[r²SCAN] ordered InGa0.5Al0.5O3 (Cm, #8), +0.5% biaxial strain parallel to (010): electron effective mass = 0.26 m0
[PBEsol] C8H28F10N4O2Ti2 (P21/c, #14) (remark: not the ground state; doubtful): length of lattice vector a = 8.389 Å, unit-cell parameter b = 10.97 Å
[r²SCAN] KBa2O6Br (R-3): strong-absorption onset (α = 10 μm⁻¹) = 3.786 eV, power reflection coefficient at 589 nm = 11.23 %, refractive index at 589 nm = 2.008, optical constant k at λ = 589 nm = 0.000, refractive index at 193 nm = 2.479, optical constant k at λ = 193 nm = 0.430
[GAM] SnIn2Pt6Sb (P-6m2, #187): calculated band gap Eg = 0.00 eV
[r²SCAN] BaYPdNiO5 (P4mm), at 7.5 GPa: V/N = 12.2 Å3/atom
[HISS] Ti2Nb2MoNi (P4mm): calculated band gap Eg = 0.00 eV
[HSE06] ordered Cs0.5K0.5CuC2 (P4/mmm, #123), +1.5% biaxial strain parallel to (001), zero out-of-plane strain: calculated minimum direct band gap = 3.153 eV
[rev-vdW-DF2] PtHfS3Te (P3m1, #156), +4.5% [0001] uniaxial strain: V/N = 23.5 Å3/atom
[HSE06+BSE] magnesium metagermanate ilmenite, +1% [0001] uniaxial strain: index of refraction at 589 nm (excitons included) = 1.924; vs lab value: unstrained MgGeO3 (phase not stated): refractive index 1.755 (at 589 nm, middle principal value)
[optB88-vdW] AgRu4MoNb2 (P4/mmm, #123): density of states within about 0.2 eV of the Fermi energy = 0.850 states/eV per atom
[PBEsol] AlGaZnS4 (I-4, #82), +2.4% biaxial strain parallel to (001): electron effective mass = 0.24 m0
[r²SCAN] NiRu2OsLa2 (C2/m, #12): calculated band gap Eg = 0.00 eV
[r²SCAN] SnC (P-4m2): crystal density = 6.072 g/cm³, nearest-neighbor distance averaged over all atoms = 2.030 Å, length of lattice vector a = 2.929 Å, unit cell dimension c = 16.66 Å, mean distance between the tin site and the 2 closest atoms = 2.248 Å
[LDA] CdAgTlS2 (P2/c, #13): V/N = 23.6 Å3/atom
[HSE06] lithium hexahydridoplatinate(IV) (Fm-3m, #225): V/N = 8.2 Å3/atom
[GAM] magnesium orthotitanate (Imma, #74), under 16 GPa: V/N = 10.0 Å3/atom